Simulation summary

Crystal	Space group	Theory	Result	expt.
Zr5Si2Te2	Cmce	r2SCAN	electrons per atom (filled shells, Te 5p) 4.3; band centre from the Fermi level (filled shells, Te 5p) -4.50 eV	-
Ba2Ga5Ge3	P-4m2	r2SCAN	field gradient Vzz (Ba) 1.31 ×10²¹ V/m²; field gradient's asymmetry (Ba) 0.45; quadrupole coupling size (Ba) 7.47 MHz; highest NQR line (Ba) 3.86 MHz	-
Co2Al9	P21/c, #14	r2SCAN	bulk modulus 116 GPa	-
BaY2F8	P4/mmm	r2SCAN	bulk over shear modulus 1.88; longitudinal sound speed 5.29 km/s; transverse sound speed 2.95 km/s; mean sound speed 3.29 km/s; Debye temperature 383 K; minimum lattice thermal conductivity 0.95 W/(m K)	BaY2F8 (C2/m): Debye temperature 389 K (calorimetric, from 1.5-25 K data, specific heat)
Cs2MnI2Cl2	C2/m, #12	r²SCAN+U+rVV10	electron effective mass 1.80 electron masses	-
PSeS3	P21/c	r²SCAN+rVV10	elastic constant (C44) 16.6 GPa; elastic constant (C55) 8.1 GPa; elastic constant (C66) 8.3 GPa; elastic constant (C15) 4.2 GPa; elastic constant (C25) -2.1 GPa; elastic constant (C35) -7.3 GPa	-
C4H6N10	P21/c	r²SCAN+rVV10	density 1.83 g/cm³	-
Ba2MgAg6Ga	R-3m	r2SCAN	nearest neighbours (Ag–Ga) 2.56 Å; nearest neighbours (Mg–Ag) 2.74 Å; nearest neighbours (Ba–Ag) 3.49 Å	-